First-principles data

According to B3LYP-D4/C-PCM with no outer waters, the aqueous species TiO(C₂H₄NO₂)₂(OH)⁻ (distorted octahedral, singlet, ligand bound by 2 amine N and 2 carboxyl O; ligand, in any protonation state: glycinate) has a highest harmonic wavenumber of 3812 cm-1.
According to DD-PBE0 on HSE06 geometries, N on O's site next to Nb on Hf's site in monoclinic HfO2 [P21/c] (charge -1, spin 1/2, on the O site with 4 Hf at a mean 2.20 Å, about C1 symmetry, nucleus: Nb with 6 O at 2.05 to 2.26 Å and 1 N at 2.12 Å, part of the defect and with the most spin) (remark: transition-metal guests' couplings missed their lab check; much of the isotropic part may be the PAW potential's error; the PAW potential put a test molecule's isotropic part far off; the orbital term is left out, and may be large) has an isotropic ⁹³Nb hyperfine coupling a of -249 MHz.
At the r2SCAN+rVV10 on rescaled PBEsol geometries level, a Co(557) slab [Fm3̄m, No. 225] (stepped surface with (111) terraces, unreconstructed) (remark: not checked against measurements) shows a surface energy of 2.88 J/m2. Experimentally, Co (Fm-3m) has a mean surface energy of 2.282 J/m² (high temperature, near melting point).
According to HSE06 on r2SCAN geometries, an O atom (bonded to 2 Ga and 2 Zn; 3.27 Å from the defect) at an O vacancy with one H 2.1 Å away (charge -1; as H on metal; the missing O was bonded to 2 In, 1 Ga and 1 Zn; the metals nearest to the vacant site are In at 1.3 Å, In at 2.1 Å, Ga at 2.3 Å, Zn at 2.7 Å and Ga at 3.4 Å) in amorphous InGaZnO₄ generated with a cooling rate of 3 K/ps (remark: such values missed their lab check; a learned potential made the glass; metals trap two of the electrons, and in HSE06 such forms are almost never as stable as charge +1) has a quadrupole coupling C_Q of ¹⁷O of 2.75 MHz.
According to PBEsol ΔSCF on r2SCAN geometries, F_O-Mg_Ti in rutile TiO₂ (charge -1, atom: O with 2 Ti at 1.85 to 1.89 Å and 1 Mg at 2.04 Å, 2.0 Å from the defect) (remark: such values missed their lab check) has a core-level O 1s binding-energy shift (relative to the perfect crystal) of -0.16 eV.
At the HISS level, C_2O≡Si• near the interface of SiO₂ on 3C-SiC(001) (0.8 Å into the 3C-SiC from interface 1, total charge 0, reaction: Si• + H2O → Si-OH + H) (remark: one path at one site in one model; the bonds that change differ from those named; a higher saddle may be missing; not checked against measurements) shows a forward barrier of 2.59 eV.
At the HSE06 ΔSCF on r2SCAN geometries level, a Ga atom (with a share of the trapped electrons; neighbours O at 1.82, 1.92 and 1.95 Å; nearest metal Ga at 2.33 Å; 3.89 Å from the defect) at interstitial H (charge -1; as a hydroxyl; nearest metals Ga at 2.5 Å, Ga at 2.5 Å, Ga at 2.8 Å, Ga at 2.9 Å and Ga at 3.1 Å) in amorphous form of Ga₂O₃ (remark: not checked against measurements; a learned potential made the glass; metals trap two of the electrons; without the cell's charged background, about 0.2 eV higher per unit of positive charge) shows a core-level Ga 2p binding-energy shift (relative to its element's mean in the defect-free film) of -0.65 eV.
According to G0W0@ωB97X-D3(BJ)//ωB97X-D3(BJ), gaseous InH(OH)2 (name: hydridodihydroxoindium) has a binding energy of occupied level 1 (counted from the highest, with levels of like energy grouped) of 11.0 eV.
According to rev-vdW-DF2, MoO2(acac)2 adsorbed on Mo(110) precovered with 1.7 acac per nm² (1.75 nm² cell, acac: acetylacetonate) (remark: the search may have missed a lower arrangement of the layer) has a net Bader charge on the adsorbate of -2.48 e, a work function change on adsorption of -0.42 eV and a highest harmonic wavenumber of the adsorbate of 3108 cm-1.
According to DD-RSH-CAM, an As_O center in cubic Sc₂O₃ [Ia3̄, No. 206] (remark: the carriers may be the host's own; a charge may not be stable; a further charge may be stable; this method missed its lab check) has a highest stable charge of 7 e.
According to PBEsol ΔSCF on r2SCAN+rVV10 geometries, an F atom (bonded to N of the surface) of reacted ClF3 (split into ClF2 (with no bond to the surface) and F (on N)) on Si₃N₄(0001) (β phase, NH₂: 6.0 nm⁻², NH: 6.0 nm⁻²) (θ = 0.67 nm⁻²) (remark: not checked against measurements; other products may be lower; less sure, as electrons probably drifted into a level that the hole pulls down) has a core-level F 1s binding-energy shift (relative to F bonded to Cl in gaseous ClF3, a mean over 3 such atoms) of -2.57 eV.
According to DFT-PBEsol, a Zn monomer on W(110) (remark: the same calculation in r2SCAN+rVV10 missed its lab check on metal adatoms) has an adsorption energy from the free atom (negative if bound) of -1.868 eV.